With CHGNet 0.3.0+D3(BJ) (machine-learned potential), we obtain for a 2D sheet of 4H-SnS2 (3 layers) a cleavage energy of 0.37 J/m2. With PBE+D3(BJ), we obtain for a 2D sheet of MgH4ZnO4 (P2/m, #10) (1 layer) a cleavage energy of 0.58 J/m2. With PET-OMat-S+D3(BJ) (machine-learned potential), we obtain for a 2D sheet of PbSiN2 (P3m1, #156) (2 layers) a cleavage energy of 0.48 J/m2. Calculations on a sheet of Na2H6SnO6 (R-3) (1 layer) with PBE+D3(BJ) yield a cleavage energy of 0.49 J/m2. With PBE+D3(BJ), we obtain for a 2D sheet of VSSe (P3m1, #156) (3 layers) a cleavage energy of 0.66 J/m2. With PET-MAD-S 1.6+D3(BJ) (machine-learned potential), we obtain for a 2D sheet of ZrMo2O8 (P-3m1, #164) (2 layers) a cleavage energy of 0.50 J/m2. Calculations on a 2D sheet of HfSSe (P2_1/m, #11) (2 layers) with SevenNet-0+D3(BJ) (machine-learned potential) yield a cleavage energy of 0.43 J/m2. With PBE+D3(BJ), we obtain for a 2D sheet of WMoTe4 (Cm, #8) (1 layer) a cleavage energy of 0.58 J/m2. Calculations on a 2D sheet of BiSbS3 (R3m, #160) (1 layer) with PBE+D3(BJ) yield a cleavage energy of 0.35 J/m2. With DFT (LDA), we obtain for a 2D sheet of graphite (C) (P6_3/mmc, #194) (2 layers) a cleavage energy of 0.17 J/m2. Calculations on a 2D sheet of BAs (P6_3/mmc, #194) (1 layer) with rev-vdW-DF2 yield a cleavage energy of 0.30 J/m2. Calculations on a 2D sheet of CdHfCl6 (R3, #146) (3 layers) with PBE+D3(BJ) yield a cleavage energy of 0.18 J/m2. Calculations on a 2D sheet of orpiment (As2S3) (1 layer) with r2SCAN+D3(BJ) yield a cleavage energy of 0.29 J/m2. Calculations on a 2D sheet of InGaSeTe (R3m, #160) (2 layers) with PET-OMAD-S+D3(BJ) (machine-learned potential) yield a cleavage energy of 0.50 J/m2. With DFT-PBE, we obtain for a 2D sheet of PtS2 (P-3m1, #164) (3 layers) (remark: doubtful: it includes the strain energy of another functional's geometry) a cleavage energy of -0.22 J/m2. With PBE+D3(BJ), we obtain for a 2D sheet of In3GaSe4 (Cm, #8) (2 layers) a cleavage energy of 0.30 J/m2. With PBE+D3(BJ), we obtain for a 2D sheet of Td-WTe2 (2 layers) a cleavage energy of 0.59 J/m2. With r2SCAN+D3(BJ), we obtain for a sheet of ZnTiAs2S8 (C2) (1 layer) a cleavage energy of 0.28 J/m2. Calculations on a 2D sheet of TiS2 (P-3m1, #164) (2 layers) with PBE+D3(BJ) yield a cleavage energy of 0.56 J/m2. Calculations on a 2D sheet of H2CoO2 (P-3m1, #164) (3 layers) with rev-vdW-DF2 yield a cleavage energy of 0.55 J/m2. Calculations on a 2D sheet of W2NbS4Se2 (Cm, #8) (1 layer) with r2SCAN+D3(BJ)+SOC (remark: doubtful: it includes the strain energy of another functional's geometry) yield a cleavage energy of 0.46 J/m2. Calculations on a 2D sheet of InGaSSe (R3m, #160) (3 layers) with PBE+D3 yield a cleavage energy of 0.30 J/m2. With PBE+D3(BJ), we obtain for a 2D sheet of delta-GaSe (1 layer) a cleavage energy of 0.30 J/m2. With PBE+D3(BJ), we obtain for a sheet of Cd2AsI (P3m1) (2 layers) a cleavage energy of 0.28 J/m2.